Computed values

| compound | space group | method | energy of mixing from Al3PO7 and Ga3PO7 in the R3m structure [meV/atom] |
|---|---|---|---|
| Al2GaPO7 | Cm | LDA | 2.348 |